orthorhombic Cu2SrBaAs4 (space group Amm2) | r2SCAN | bulk resistivity times mean free path along the axis where the product is largest 199 ×10⁻¹⁶ Ω m²
VNiPd (space group Pmmn) | r2SCAN | bulk resistivity times mean free path along the axis where the product is largest 36.8 ×10⁻¹⁶ Ω m²
Ta4BTe5 (space group C2/m) | r2SCAN | bulk resistivity times mean free path along the axis where the product is largest 118 ×10⁻¹⁶ Ω m²
trigonal Al2Ni3Mn (space group P-3m1) | r2SCAN | bulk resistivity times mean free path along the axis where the product is largest 17.2 ×10⁻¹⁶ Ω m²
monoclinic Pd2Mg (space group C2/m) | r2SCAN | bulk resistivity times mean free path along the axis where the product is largest 16.0 ×10⁻¹⁶ Ω m²
Sc2TiCo3 (space group Cmmm) | r2SCAN | bulk resistivity times mean free path along the axis where the product is largest 17.8 ×10⁻¹⁶ Ω m² | transport spin polarisation 68 %
Ca3Pd4Sn2 (space group C2/m) | r2SCAN | bulk resistivity times mean free path along the axis where the product is largest 53.2 ×10⁻¹⁶ Ω m²
Hf5CuSn3 (space group P63/mcm) | r2SCAN | bulk resistivity times mean free path along the axis where the product is largest 30.2 ×10⁻¹⁶ Ω m²
orthorhombic Au2RhHf (space group Pmmn) | r2SCAN | bulk resistivity times mean free path along the axis where the product is largest 21.3 ×10⁻¹⁶ Ω m²
tetragonal CuPdCaGe2 (space group I-4m2) | r2SCAN | bulk resistivity times mean free path along the axis where the product is largest 12.4 ×10⁻¹⁶ Ω m²
Na4CeIn3S8 (space group R-3m) | r2SCAN | bulk resistivity times mean free path along the axis where the product is largest 683 ×10⁻¹⁶ Ω m² | transport spin polarisation 14 %
orthorhombic Sn2CoSc2 (space group Ibam) | r2SCAN | bulk resistivity times mean free path along the axis where the product is largest 48.0 ×10⁻¹⁶ Ω m²
tetragonal Zn2Rh2La (space group I4/mmm) | r2SCAN | bulk resistivity times mean free path along the axis where the product is largest 21.2 ×10⁻¹⁶ Ω m²
monoclinic TaLa2N3 (space group C2/c) | r2SCAN | bulk resistivity times mean free path along the axis where the product is largest 155 ×10⁻¹⁶ Ω m²
trigonal Be8ReMo3 (space group P3m1) | r2SCAN | bulk resistivity times mean free path along the axis where the product is largest 19.8 ×10⁻¹⁶ Ω m²
tetragonal AlCr3V4 (space group P4/mmm) | r2SCAN | bulk resistivity times mean free path along the axis where the product is largest 12.4 ×10⁻¹⁶ Ω m² | transport spin polarisation -40 %